{"compound": "HfFeRhIn", "space_group": "F-43m, No. 216", "method": "DFT-PBEsol", "volume per atom [Å^3/atom]": 15}
{"compound": "C6H9N3S2", "space_group": "P2_1, No. 4", "system": "(001)-plane biaxial strain: +2.4%", "method": "r2SCAN+D3(BJ)", "volume per atom [Å^3/atom]": 12}